First-principles data

| Compound | Symmetry | Functional | Result |
|---|---|---|---|
| V2MoO7 | P21, No. 4 | r²SCAN+U+rVV10 | D_calc 4.90 g/cm^3; energy above the convex hull of competing phases 18 meV per atom |
| Cs4Ag2TaVS8 | F222, No. 22 | HSE06 | formation enthalpy -1.15 eV per atom |